First-principles data

With DFT-HSE06, we obtain for Ba₂FeBiO₆ (space group Fm3̄m, #225) (remark: not the ground state) a magnetic moment of 0.30 μB per atom.
With DFT-HSE06, we obtain for the (10-10) surface of NbMnAs (space group P-62m) (11.1 Å film) (remark: not the ground state) a magnetic moment of 1.09 μB per atom.
Calculations on the (110) facet of CoPt₂ (space group I4/mmm, #139) (film 9.6 angstroms in thickness) with GAM yield a magnetic moment of 0.97 μB per atom.
Calculations on the (101̄0) facet of Rb₂LiCrI₆ (space group P3̄m1, #164) (film 13.6 angstroms in thickness) with DFT (LDA) yield a magnetic moment of 0.30 μB per atom.
With WC, we obtain for FePd₅Cu₆ (space group Immm, #71) a magnetic moment of 0.32 μB per atom.
With DFT-PBEsol, we obtain for the (101) surface of VRu3Ge2 (space group P4/mmm) (11.3 Å film) a magnetic moment of 0.00 μB per atom.
Calculations on the (0001) surface of CrPt3 (space group P63/mmc) (11.2 Å film) with DFT-PBEsol yield a magnetic moment of 0.64 μB per atom.
Calculations on CoPt₅ (space group Cmmm, #65) with HSE03 yield a magnetic moment of 0.67 μB per atom.